DFT results

At the r2SCAN+U+rVV10 level, trigonal NiSnCl$_{6}$ [P-31c] shows a bulk modulus of 21 GPa.
According to r2SCAN, GdNi2Sn [Pmma] has a bulk modulus of 93 GPa.
At the r2SCAN level, cubic Zr$_{3}$ZnC [Pm-3m] shows a bulk modulus of 138 GPa.
At the r2SCAN level, monoclinic Y$_{2}$Mo$_{3}$Si$_{4}$ [P2$_{1}$/c] shows a bulk modulus of 164 GPa.
At the r2SCAN+rVV10 level, tetragonal BaNbO$_{2}$N [P4/mmm] shows a bulk modulus of 196 GPa.
At the r2SCAN+rVV10 level, Rb2As3 [Fmmm] shows a bulk modulus of 16 GPa.
According to r2SCAN+rVV10, Na4CoO3 [Cc] has a bulk modulus of 53 GPa.
At the r2SCAN+rVV10 level, monoclinic Zn$_{2}$BeTe$_{3}$ [Cc] shows a bulk modulus of 55 GPa.
At the r2SCAN level, triclinic La$_{17}$Sn$_{6}$RuO$_{36}$ [P1] shows a bulk modulus of 87 GPa.
At the r2SCAN+rVV10 level, Mg2HgTe3 [Cc] shows a bulk modulus of 40 GPa.
According to r2SCAN, monoclinic Tb$_{2}$Er$_{3}$Ge$_{4}$ [P2$_{1}$/c] has a bulk modulus of 79 GPa.
At the r2SCAN level, trigonal Fe$_{2}$Co$_{3}$Si [P-3m1] shows a bulk modulus of 212 GPa.
At the PBEsol level, cubic YbTh$_{31}$ [Pm-3m] shows a bulk modulus of 60 GPa.
According to PBEsol, tetragonal TiNb$_{7}$ [I4/mmm] has a bulk modulus of 172 GPa.
At the r2SCAN+rVV10 level, orthorhombic CaCd$_{2}$Se$_{2}$S [Cmc2$_{1}$] shows a bulk modulus of 49 GPa.
At the r2SCAN+rVV10 level, Sc(SeO3)Cl [Pnma] shows a bulk modulus of 60 GPa.
At the r2SCAN+U level, Li16Mn7TiTe8O48 [R3] shows a bulk modulus of 156 GPa.
At the r2SCAN+rVV10 level, CoCd3In8Sn4As16 [I-4m2] shows a bulk modulus of 60 GPa.
At the r2SCAN level, LaMnSi [P4/nmm] shows a bulk modulus of 61 GPa.
At the PBEsol level, orthorhombic ZrPtSi [Pnma] shows a bulk modulus of 201 GPa.
According to r2SCAN+rVV10, monoclinic Mg$_{2}$Sn$_{2}$As$_{3}$P [C2] has a bulk modulus of 57 GPa.
At the r2SCAN+rVV10 level, orthorhombic Mg$_{2}$ZnAs$_{2}$ [Ibca] shows a bulk modulus of 60 GPa.
According to PBEsol, orthorhombic Pr$_{2}$Ni$_{3}$Ge$_{5}$ [Ibam] has a bulk modulus of 117 GPa.
According to r2SCAN, monoclinic Sc$_{2}$Zr$_{3}$N$_{4}$ [C2/m] has a bulk modulus of 196 GPa.
According to r2SCAN, Y3GaTe2 [I4/mmm] has a bulk modulus of 60 GPa.
According to r2SCAN, tetragonal Fe$_{5}$Al$_{4}$ [I4/mmm] has a bulk modulus of 137 GPa.
According to r2SCAN, tetragonal Ni$_{5}$GaAl$_{2}$ [I4/mmm] has a bulk modulus of 188 GPa.
At the r2SCAN level, Bi2MgHfO6 [R3] shows a bulk modulus of 87 GPa.
According to r2SCAN, PrCu2Si [Cmcm, orthorhombic] has a bulk modulus of 98 GPa.
At the r2SCAN level, Sc3Te2S [Immm] shows a bulk modulus of 71 GPa.
According to r2SCAN, monoclinic Ba$_{3}$Pt$_{2}$Zn$_{2}$As$_{4}$ [C2/m] has a bulk modulus of 50 GPa.
According to r2SCAN+rVV10, trigonal Sc$_{9}$Tl$_{3}$C$_{2}$ [P-3m1] has a bulk modulus of 87 GPa.